{"formula": "zinc tantalum nitride Zn2TaN3", "sg": "Cmc21, No. 36", "case": "Zn_N center, site 4a at 0 0.35 0.86", "xc": "r2SCAN with HSE06 band edges", "remark": "further charges may be stable", "triple donor level (2+/3+) above Ev [eV]": 1.55, "triple donor level (2+/3+) below Ec [eV]": 1.95, "double donor level (1+/2+) above Ev [eV]": 1.78, "double donor level (1+/2+) below Ec [eV]": 1.71, "donor level (0/1+) above Ev [eV]": 2.36, "donor level (0/1+) below Ec [eV]": 1.13}
{"formula": "silver copper aluminum oxide AgCuAl2O4", "sg": "P-6m2, No. 187", "case": "Al_Cu center", "xc": "r2SCAN with HSE06 band edges", "remark": "further charges may be stable", "PL FWHM (300 K, electron capture, initial charge +2) [eV]": 0.37}